First-principles data

Re2SrBa2O9 (R-3m) | r2SCAN | net magnetic moment μ 0.00 μB per atom
HfCe3K4S8 (R-3m) | r2SCAN+rVV10 | net magnetic moment μ 0.08 μB per atom
Sn3AuY5 (P63/mcm) | r2SCAN | net magnetic moment μ 0.14 μB per atom
Mn2MgB6 (Immm) | r2SCAN | net magnetic moment μ 0.00 μB per atom
LaMg2Co (Cmcm) | r2SCAN | net magnetic moment μ 0.00 μB per atom
CsNpCl6 (R-3m) | r2SCAN+U | net magnetic moment μ 0.00 μB per atom
ScAm6O12 (R-3) | r2SCAN | net magnetic moment μ 1.74 μB per atom
NpScBa2O6 (Fm-3m) | r2SCAN | net magnetic moment μ 0.00 μB per atom